First-principles data

Crystal & Symmetry & System & Method & Remark & Result \\
\hline
a shorted capacitor of tetragonal (P4mm) PbTiO3 (001) between V(001) electrodes & - & 16 cation planes thick, ending in TiO2 below and PbO above, bcc V strained to fit the film, abrupt single-domain model, polarized away from the top interface, at the interface that the polarization points toward & r²SCAN+rVV10 & not checked against measurements; the electrode is strained by up to 7.9% & interface distance d from the film's terminal cations to the electrode's first atomic layer 1.89 Å; interface-plane rumpling on the electrode side 0.00 Å; areal charge density σ of the nearer electrode half from Bader analysis 3.26 e/nm²; average Bader charge of the film's outermost O atoms -1.30 e; greatest out-of-plane protrusion of the film's O atoms past its interfacial cation layer -0.10 Å \\
hydroxylated β-Ga2O3(010) with a terminal-OH coverage of 5.8 per nm² and a bridging-OH coverage of 5.8 per nm² & - & reaction O-H* + InCp → O-In* + CpH (first ligand exchange), surface supercell of 1.37 nm² & r²SCAN+rVV10 & this method missed its lab check on barriers & activation energy with respect to the adsorbed reactant 0.65 eV; transition state energy with respect to the isolated reactants -0.07 eV; Eb,rev referenced to the adsorbed products 0.91 eV; overall reaction barrier, maximum energy rise from any state to a subsequent state, including product desorption 0.65 eV \\
wurtzite ZnO & P63mc & N interstitial, total spin moment of 0 μB in the +3 charge state and 1 μB in the +2 charge state & DFT-HSE06 & the same atoms are lower as another defect; one charge is never the lowest (negative U); the carrier changes its orbital on the way; such barriers missed their lab check, and real ones can be far lower & electron capture barrier from Marcus theory (initial charge state +3) 0.02 eV; classical activation energy for hole capture at charge +2, from the CC diagram 0.10 eV; Marcus barrier for hole capture in charge state +2 0.10 eV \\
gaseous GaMe3(NH3) & - & name: amminetrimethylgallium & B2GP-PLYP-D3(BJ)//ωB97X-D3(BJ) & not checked against measurements; the ion is at best metastable & vertical photodetachment energy of the anion (loosely associated fragments) 0.77 eV \\
amorphous HfO2 with 6.7 OH per 100 Å² of surface & - & reaction MoCl5 → MoCl4* + Cl* at a full inhibitor layer of (dimethylamino)trimethylsilane (bound by SiMe3(NMe2) + H* → SiC3H9* + C2H7N; 2.5 per nm²), less one molecule per cell,, supercell area 1.19 nm², p_gas = 10 Pa & transition-state theory on HSE06-D3(BJ)//r²SCAN+rVV10 & not checked against measurements; its electronic state is in doubt; one patch of a glass that a learned potential made; the product can fall back, so it assumes a further step that takes 1 s; with estimated vibrations & log10 of the net turnover frequency in s⁻¹ at 250 °C, neglecting competing reactions -11.7; log10 of the net turnover frequency in s⁻¹ at 400 °C, neglecting competing reactions -8.8; log10 of the net turnover frequency in s⁻¹ at 550 °C, neglecting competing reactions -7.1 \\
BI⁺ formation from gas-phase BOI (e⁻ + BOI → BI⁺ + O + 2e⁻) & - & - & PBE0-D3(BJ)//ωB97X-D3(BJ) & not checked against measurements & 0 K thermochemical limit for the reaction 17.55 eV \\
a layer of atomic H on the Si-terminated C54-TiSi2(111) surface & - & axes a < b < c, 10.3 H atoms/nm² & BEEF-vdW on rescaled rev-vdW-DF2 geometries & the same calculation in rev-vdW-DF2 missed its lab check on pure metals; the clean surface is partly reconstructed; the layer reconstructs the surface, and other reconstructions may be lower & mean adsorption energy per H atom (H taken from gaseous ½ H2, negative if exothermic) -0.05 eV \\
Cl at the Σ3 (111)[1-10] symmetric tilt grain boundary in bcc Mo & - & substituting for Mo, 1.45 solute atoms per nm² & LAK + Landauer transport & the same calculation in r2SCAN missed its lab check on pure metals' clean boundaries; may not be converged & solute contribution to the specific grain boundary resistance 0.108 fΩ m²; areal resistance 0.915 fΩ m²; mean electron reflectivity 51.5 %; Landauer conductance divided by cross-sectional area 0.5629 ×10¹⁵ S/m² \\
aqueous-phase scission of the yttrium–oxygen bond in Y(OH)F(H2O)-OY(OH)2(H2O) (a molecular model for Y2O3) by H2O2 (whose oxygen–oxygen bond stays intact) & - & with 3 extra explicit water molecules and 1 M etchant, route where the new group first attaches to the metal & ωB97M-V/SMD//B3LYP-D4 & this method missed its lab check; the change with temperature is unreliable; the metal has fewer neighbors than in many solids, so may react far more easily than its film; the metal may hold too few waters; ωB97M-V's barriers on metals are below measured ones; forms with a further bridge, which can be much lower, were left out & Gibbs energy of activation at 80 °C taken as the largest increase from the reactants or any preceding minimum 42.9 kJ/mol; log10(k_Eyring/s⁻¹) per bond at 80 °C with 1 mol/L etchant 6.5 \\
the gas-phase dissociation HMe-amd → Me-amd + H & - & parent molecule: N,N'-dimethylacetamidine & B2GP-PLYP-D3(BJ)//ωB97X-D3(BJ) & not checked against measurements & dissociation energy at 0 K 4.06 eV \\
4H-SiC & P63mc & interstitial Na, 4H polytype, charge +1, no free-carrier scattering, averaged over directions & r²SCAN + T-matrix and Boltzmann transport & this method missed its lab check on dopants that give free carriers; the defect's scattering is probably a little low & defect concentration giving ΔκL/κL,0 = −10% at room temperature 1.6e+19 per cm³; defect concentration giving ΔκL/κL,0 = −50% at room temperature 3.3e+20 per cm³ \\
a-Si3N4 with coverages of 4.3 nm⁻² for F and 4.3 nm⁻² for NH & - & etch step (*N)SiF3 + HF(g) + HF(g) → *NH + HF(g) + SiF4(g) (HF breaking the last Si-N back bond, with a second HF as the proton's relay; once the site has reacted with 2 HF), Si site with initial Si-F bond lengths of 1.57, 1.57 and 1.58 Å and Si-N of 1.68 Å, cleavage of the 1.68 Å bond, 1.16 nm² surface cell & RPBE//r²SCAN+rVV10 & r2SCAN+rVV10 missed its lab check on barriers; a higher saddle may lie on the way; a lower adsorbed state, with the proton already passed, may exist; its edge-sharing tetrahedra may be unusually reactive; one patch of a glass that a learned potential made; one site of one small amorphous model; the reference surface relaxed to a lower form; the surface is metastable, as it has a lower form & reaction barrier measured from the adsorbed initial state 1.21 eV \\
the aqueous cleavage of the Ge-O bond of Ge(OGeH3)(OH)2-OGeH3 (a cluster model of GeO2) by water & - & 3 further explicit waters, in pure water, an alternative to the lowest path found, associative path & ωB97M-V/C-PCM//B3LYP-D4 & this method missed its lab check & Gibbs energy of activation at 25 °C taken as the largest increase from the reactants or any preceding minimum 70.1 kJ/mol \\
wurtzite AlN & P63mc & La on Al's site, neutral & DFT-r2SCAN & - & La off-site displacement Δr 0.03 Å \\
gaseous HfCl4(SMe2) & - & name: tetrachloro(dimethyl sulfide)hafnium & ωB97X-D3(BJ) & - & Hirshfeld atomic charge of Hf 0.55 e; lowest Cl Hirshfeld atomic charge -0.21 e; highest net charge on an individual chlorine atom from Hirshfeld population analysis -0.20 e; Hirshfeld charge on the dimethyl sulfide ligand 0.24 e \\
2×1 reconstruction of the clean Si(001) surface & - & reaction SiH4(g) → SiH3* + H* (dissociative adsorption; SiH3 goes to the Ge atom and H to the Si atom) at the two atoms of one dimer (bare Si and bare Ge), surface supercell of 2.36 nm² & transition-state theory on r²SCAN+rVV10 & this method missed its lab check on barriers & log₁₀ of the first-order rate constant for reaction from the adsorbed state, in s⁻¹, at 800 °C 10.8; log₁₀ of the first-order rate constant for reaction from the adsorbed state, in s⁻¹, at 1000 °C 11.1 \\
interstitial C solute at the asymmetric Σ75 CSL boundary (3 -4 0)/(2 -11 10) (misorientation angle 52.2°) in CsCl-structure NiAl & - & stability rank 1 (of 108 sites, from the most stable down) by ML interatomic potential, 0.81 solute atoms per nm² of area & LAK + Landauer transport & the same calculation in r2SCAN missed its lab check on pure metals' clean boundaries; may depend on the cell's size; may not be converged & solute contribution to the specific grain boundary resistance 0.053 fΩ m²; areal resistance 0.830 fΩ m²; R̄ (incident from (3 -4 0) grain) 45.8 %; R̄ (incident from (2 -11 10) grain) 46.4 %; Landauer conductance divided by cross-sectional area 0.5551 ×10¹⁵ S/m² \\
In-Zn-O in the amorphous phase (In:Zn at. ratio 1:2) & - & O atom (bonded to 2 In and 2 Zn; 3.62 Å from the defect) at an O vacancy (charge 0; the missing O was bonded to 1 In and 3 Zn; nearest metals In at 1.3 Å, Zn at 1.7 Å, Zn at 2.4 Å, Zn at 2.6 Å and Zn at 3.5 Å) & HSE06 on r²SCAN geometries & such values missed their lab check; a learned potential made the glass & ¹⁷O quadrupole coupling C_Q (eQV_zz/h) -2.33 MHz \\
amorphous In-Zn oxide (In:Zn = 1:3) & - & Zn atom (bonded to 4 O; 2.43 Å from the defect) at an O vacancy (charge +2; the missing O was bonded to 1 In and 3 Zn; nearest metals Zn at 2.1 Å, In at 2.2 Å, Zn at 2.3 Å, Zn at 2.4 Å and In at 3.4 Å) & DFT-r2SCAN & such values missed their lab check; a learned potential made the glass; includes a lasting rearrangement of the glass & QCC C_Q for Zn-67 32.7 MHz; EFG tensor asymmetry 0.53 \\
Rh(CH3C(O)CC(CH3)O)* → Rh* + CH3C(O)CC(CH3)O* on RhAl(110) (mixed Al/Rh termination) & - & - & optB88-vdW//rev-vdW-DF2 & this method puts whole depositions too far uphill & energy of reaction with all species adsorbed separately 0.04 eV \\
adlayer of Cp on Ru(10-11) & - & A = 0.93 nm² & r²SCAN+rVV10//rev-vdW-DF2 & not checked against measurements; a forced packing, past saturation & average formation energy per adsorbate with respect to CH4 and H2 gases, 4.3 adsorbates/nm² 4.98 eV \\
polar Pca2₁ phase of Hf0.5Zr0.5O2 with 6.25 cat.% La and compensating vacancies on 1.56% of O sites & - & in-plane lattice fixed to the polar phase's (001) plane at +1% biaxial strain, most stable orientation of this phase, one Hf15Zr15La2O63 special quasirandom structure & DFT (LDA) & not checked against measurements & shortest cell edge in the pseudocubic setting 4.996 Å; middle pseudocubic lattice parameter 5.072 Å; longest cell edge in the pseudocubic setting 5.277 Å \\
PbNbS2 & P63/mmc & r2SCAN structure & DFT-HSE06 & - & ρλ along the a axis at constant λ 17.9 ×10⁻¹⁶ Ω m²; c-axis ρ₀λ figure of merit in the constant-mean-free-path approximation 53.2 ×10⁻¹⁶ Ω m²; ρ0λ from the directionally averaged conductivity in the constant-mean-free-path approximation 22.9 ×10⁻¹⁶ Ω m² \\
tetragonal PbTiO3 & P4mm & H on O's site, on the 1b site with 1 Ti neighbours at a mean 1.76 Å & r²SCAN with HSE06 band edges & a further charge may be stable; this method missed its lab check & highest thermodynamically stable charge state 1 e; q_min (lowest stable charge state) 0.00 e \\